Computed values

OH-terminated α-cristobalite SiO$_2$(101) with 4.9 OH nm⁻² as single silanols, reaction O-SiH2(NEt2)* + NH2 → O-SiH(NEt2)* + NH3 (hydrogen abstraction by a radical; following O-H* + SiH2(NEt2)2 → O-SiH2(NEt2)* + HNEt2; the grafted Si is bonded to one O of the surface), cell area 1.63 nm² | r²SCAN+rVV10 (remark: not checked against measurements) | reaction energy (from the separated reactants to the separated products) -0.75 eV | reaction energy (from the separated reactants to the adsorbed products, before desorption) -1.31 eV | desorption energy of the gaseous product 0.56 eV
bare W(110), reaction MoOCl4 → MoOCl3* + Cl* at a full inhibitor layer of ethanol (bound by EtOH → C2H5O* + ½ H2; 6.7 per nm²), 1.48 nm² cell | rev-vdW-DF2//r²SCAN+rVV10 (remark: not checked against measurements; includes a rearrangement of the surface) | reaction energy (from the separated reactants to the adsorbed products) -2.04 eV
MgSiO$_3$ in non-crystalline form, reaction Si-O + H2O → Si-OH + H-O of one molecule with one Si-O bond, mean from a sample of 3 typical bonds | PBE0-D3(BJ) on r²SCAN+rVV10 geometries (remark: the same calculation in r2SCAN+rVV10 missed its lab check on reaction energies; a learned potential made the glass; the search is unsure in glasses with a metal; at some sites the attacked bond doesn't fully break) | reaction energy (from the free gas and the empty glass, negative if favourable) 0.70 eV
a-TiO$_2$ with a surface OH coverage of 4.1 per nm², reaction O-H* + HfCp2Me2 → O-Hf(C5H5)2Me* + CH4 (HfCp2Me2 = bis(cyclopentadienyl)dimethylhafnium), surface cell area 1.46 nm² | r²SCAN+rVV10 (remark: not checked against measurements; one patch of a glass that a learned potential made) | reaction energy (from the separated reactants to the adsorbed products) -3.10 eV | reaction energy (from the separated reactants to the separated products) -2.82 eV | desorption energy of the gaseous product 0.27 eV
amorphous Si$_2$N$_2$O slab bearing NH$_2$ (1.7 nm⁻²), OH (3.4 nm⁻²) and NH (3.4 nm⁻²), reaction C3H9OSi* + H* → C3H10OSi at a full inhibitor layer of (dimethylamino)trimethylsilane (bound by SiMe3(NMe2) + H* → SiC3H9* + C2H7N; 2.5 per nm²), surface cell area 1.18 nm² | HSE06-D3(BJ)//r²SCAN+rVV10 (remark: r2SCAN+rVV10 missed its lab check on layers' densities and losses; its edge-sharing tetrahedra may be unusually reactive; one patch of a glass that a learned potential made; the slab has a lower form) | reaction energy (to the separated products) 4.03 eV
TiN(111), with a full layer of NH in the places of the next N, reaction N-H* + N-TiCl3* → (N)2TiCl2* + HCl (later ligand exchange; following N-H* + TiCl4 → N-TiCl3* + HCl; the grafted Ti is bonded to one N and two NH of the surface), 0.93 nm² supercell | r²SCAN+rVV10 (remark: not checked against measurements) | reaction energy (to the separated products) 0.99 eV | reaction energy (to the adsorbed products, before desorption) 0.63 eV | desorption energy of the gaseous product 0.36 eV
reaction of adsorbed hfac with adsorbed CH$_3$OH to give adsorbed Hhfac and adsorbed CH$_3$O on Ru(0001), Hhfac: hexafluoroacetylacetone (enol), hfac: hexafluoroacetylacetonate | r²SCAN+rVV10//rev-vdW-DF2 (remark: not checked against measurements) | reaction energy (each species adsorbed separately) -0.22 eV
bare Cu(111), reaction RuO4 → RuO3* + O* at a full inhibitor layer of 1-hexyne (bound by BuCCH → C6H9* + ½ H2; 6.1 per nm²), less one molecule per cell,, 1.48 nm² cell | r²SCAN+rVV10 (remark: not checked against measurements) | reaction energy (from the separated reactants to the adsorbed products) -3.37 eV